Within r2SCAN+rVV10, a surface Ir atom (bonded to 9 Ir, and to N of the adsorbate; 0.1 Å above the adsorbate-free surface's top heavy atom; one of 2 alike) beside the adsorbed product of the step NH2* → NH* + H* (earlier: NH2 is adsorbed alone) on bare Ir(111) slab (areal coverage of 0.98 per square nanometer) (remark: the product may have lower forms) is found to have a shortest Ir–Ir bond length of 2.66 Å, an Ir-Ir bond length (max) of 2.82 Å and an interatomic distance of the Ir-N bond (substrate to adsorbate) of 1.99 Å.